Simulation summary

1. LaFeSi in P4/nmm: r²SCAN ΔE_f -0.43 eV/atom
2. ordered Sn0.5Ge0.5Se in Pmc21, two-dimensional crystal, 1-layer slab: rev-vdW-DF2 cleavage energy 0.51 J m-2